Simulation summary

SOGGA11-X predicts that neutral Kr<sub>i</sub> in H<sub>4</sub>CoO<sub>2</sub>Br<sub>2</sub> (C2/m) (27-atom cell) has a theoretical gap between filled and empty levels of 6.301 eV, a net spin moment of the cell of 9 μB and a largest spin moment on one atom of 2.713 μB. HSE12 gives Ge substituting for Al in In5AlN5As (P3m1) (1 in 4) a theoretical gap between filled and empty levels of 0.000 eV and a largest spin moment on one atom of 0.176 μB. hybrid DFT (HSE06) predicts that neutral Te<sub>i</sub> in ordered SnS<sub>1.5</sub>Se<sub>0.25</sub>Te<sub>0.25</sub> (R3m) (24-atom cell) has a theoretical gap between filled and empty levels of 0.000 eV. DFT (r2SCAN) predicts that Tl<sub>Hg</sub> in ordered Hg<sub>0.5</sub>Zn<sub>0.5</sub>SnSb<sub>2</sub> (I-4) (12.5% Tl) has a theoretical gap between filled and empty levels of 0.000 eV. WC gives S substituting for O (site 2 of 5) in Y2VO5 (C2/c) (1 in 20) a theoretical gap between filled and empty levels of 0.034 eV. r2SCAN+D3(BJ) predicts that Si substituting for O (5-fold site) in Cd2SnO4 (Pbam) (1 in 16) (remark: doubtful: the moment doesn't fit the electron count, so bands are partly filled on this k-mesh) has a theoretical gap between filled and empty levels of 0.000 eV. HISS predicts that Pb2Sn2S3Se (P4mm) has a theoretical gap between filled and empty levels of 0.297 eV. B3PW91 gives neutral V<sub>F</sub> in AsOF (Pna2<sub>1</sub>) (24-atom cell) a theoretical gap between filled and empty levels of 2.737 eV, a net spin moment of the cell of 1 μB and a largest spin moment on one atom of 0.408 μB. hybrid DFT (HSE06) predicts that P<sub>Se</sub> (site 5 of 5) in MgZn<sub>5</sub>SSe<sub>5</sub> (Pm) (1 in 10) has a theoretical gap between filled and empty levels of 0.000 eV. DFT (LDA) gives Ga<sub>2</sub>AlSb<sub>3</sub> (Cm) a theoretical gap between filled and empty levels of 0.099 eV. M05-2X gives a neutral C-on-N antisite in HgC4N2H4Br2 (C2/m) (26-atom cell) a theoretical gap between filled and empty levels of 3.999 eV, a net spin moment of the cell of 1 μB and a largest spin moment on one atom of 0.358 μB. PBE0 predicts that Fe<sub>Nb</sub> in Ca<sub>2</sub>Nb<sub>2</sub>O<sub>7</sub> (Fd-3m) (1 in 8) has a theoretical gap between filled and empty levels of 1.405 eV, a net spin moment of the cell of 3 μB and a largest spin moment on one atom of 2.744 μB.